YCu4Ga6 [P-6m2]
functional: DFT-r2SCAN
formation energy per atom: -0.24 eV/atom

InSbSeTe2 [R-3m], free-standing 2D crystal, 1 monolayer
functional: r²SCAN+D3(BJ)
formation energy per atom: -0.27 eV/atom

TaOBr2I [C2/m]
functional: r²SCAN+D3(BJ)
formation energy per atom: -1.71 eV/atom

Mg3SnSSe3 [Cm]
functional: DFT-HSE06
formation energy per atom: -1.12 eV/atom